Calculated properties

Calculations on the gas-phase dissociative ionization e⁻ + ScCp2Br → ScCpBr + Cp⁺ + 2 e⁻ with ωB97M-V//ωB97X-D3(BJ) (remark: not checked against measurements) yield a thermochemical threshold at 0 K of 12.40 eV.
Calculations on the fcc Rh Σ7(321)[-111] symmetric tilt GB with Ta solute (substitutional at Rh site, 3.7 solute atoms/nm²) with DFT-r2SCAN yield a shortest Ta–Rh interatomic distance of 2.61 Å, a Bader charge q_B of the Ta impurity of 1.61 e and a GB expansion along the plane normal, referenced to the clean GB of 0.08 Å.